Computed values

1. 4H-SiC, (0001) biaxial strain, ε = +1.2%: GW (G0W0 from PBE) theoretical minimum vertical band gap 4.324 eV [measured: unstrained SiC (cubic, F-43m): smallest direct gap 6.0 eV (300 K)]
2. LiCuS [P63/mmc]: hybrid DFT (HSE06) theoretical minimum vertical band gap 1.761 eV